Formula  Space group  Theory  Formation energy [eV/atom]
orthorhombic AuCuO₄Rb₂  Amm2, #38  DFT-PBEsol  -0.92